Task: estimate the RPBE ΔSCF on r2SCAN+rVV10 geometries result for a surface Co atom (bonded to H and 9 Co; level with the adsorbate-free surface's top heavy atom; one of 3 alike) beside the adsorbed product of the step SiHMe3 → SiMe3* + H* on bare Co(0001) slab (at a coverage of 1.19/nm²) (remark: its lab check passed, but had no case like this; the product may have lower forms; about the mean of a spin-split line).
Answer: Co 2p3/2 CLS relative to the substrate component -0.11 eV